Calculated properties

rSCAN run on wurtzite carborundum, started as wurtzite (remark: doubtful: it includes the strain energy of another functional's geometry) finished: ΔE relative to P63mc (form 1) = 3.72 meV/atom
DFT-PBEsol run on 4H-zinc monosulfide (P6₃mc), started as P63mc (form 2) finished: ΔE relative to P63mc (form 1) = 0.64 meV/atom